Calculated properties

tetragonal tungsten bronze Ba3Nb5O15 (101) surface / r2SCAN / surface energy per unit area 1.03 J/m²
CuBe2GaSe4 (I-4), (110) surface / r2SCAN / surface energy per unit area 0.88 J/m²
Mo5 Nb1 (131) surface (Cmmm) / r2SCAN+rVV10 / surface energy per unit area 3.29 J/m²
Ba1 Cu1 Mg2 (021) surface (Cmcm) / r2SCAN / surface energy per unit area 0.66 J/m²